{"formula": "rhombohedral Ta₂Mo₅", "sg": "R3̄m", "case": "(0001)-oriented surface, 19.3 Å film", "xc": "HSE06", "work function [eV]": 3.96}
{"formula": "cubic Ti₄Co₇Ge₆", "sg": "Im3̄m", "xc": "HSE12s", "density of states within about 0.4 eV of the Fermi level [states/eV per atom]": 0.788}
{"formula": "EuCl2", "sg": "Pnma", "case": "(010) surface, 4.4 Å film", "xc": "HSE06", "magnetic moment [μB per atom]": 2.33}
{"formula": "Y2PTe", "sg": "P63/mmc", "xc": "PBEsol", "calculated band gap [eV]": 0.00}
{"formula": "tetragonal ordered Sn₀.₆Ge₀.₄", "sg": "I4̄m2", "case": "neutral Sn self-interstitial (Snᵢ), 30-atom cell", "xc": "r²SCAN", "density of states within about 0.4 eV of the Fermi level [states/eV per atom]": 0.113}
{"formula": "tetragonal Ti₂W₂N₃", "sg": "I4/mmm", "case": "substitutional P impurity at the N site (P_N) (next to 4 Ti and 2 W), 1 in 15", "xc": "optPBE-vdW", "remark": "doubtful: it includes the strain energy of another functional's geometry", "substitution energy [eV]": 4.15}
{"formula": "orthorhombic Cu₂SiSe₃", "sg": "Cmc2₁", "case": "(100)-oriented surface, 5.7 Å film", "xc": "r²SCAN", "ionization energy [eV]": 5.06}
{"formula": "high-pressure uranium(VI) oxide", "case": "(100)-oriented surface, 7.8 Å film", "xc": "PBEsol", "surface energy [J/m²]": 0.65}